amorphous La2Si2O7, reaction Si-O + H2 → Si-H + H-O of one molecule with one Si-O bond, at one 1.64 Å bond picked for a low product, with the attacked Si bonded to 4 O, and the leaving O to 1 Si and 2 La at angles of 96° and 108° to the bond
functional: r²SCAN on r²SCAN+rVV10 geometries
remark: the same calculation in r2SCAN+rVV10 missed its lab check on reaction energies; a learned potential made the glass; other bonds change too; the search is unsure in glasses with a metal
reaction energy ΔE referenced to the isolated molecule and the bare glass, negative if favorable: 0.50 eV

reaction Ti(NH2)Cp2* → Ti(NH2)(Cp)* + (Cp)* on N/Ti-terminated TiN(100)
functional: RPBE//rev-vdW-DF2
remark: this method puts whole depositions too far uphill
ΔE of reaction with adsorbates at infinite separation: -0.25 eV

the reaction Al(N(CH3)3)* → Al* + N(CH3)3* on Al/Cu-terminated η2-CuAl(001) (axes b < c < a)
functional: rev-vdW-DF2
remark: this method puts whole depositions too far uphill
ΔE of reaction with adsorbates at infinite separation: -0.15 eV

otherwise clean GaSb(110) surface, reaction H* + H* → H2(g) (recombinative desorption) at two top atoms that face each other across a trough (Ga-H and Sb-H), in-plane supercell area 1.58 nm²
functional: r²SCAN+rVV10
remark: not checked against measurements
ΔE to the non-interacting products (reaction energy): -0.36 eV
pre-desorption reaction energy (to adsorbed products): -0.43 eV
product desorption energy: 0.07 eV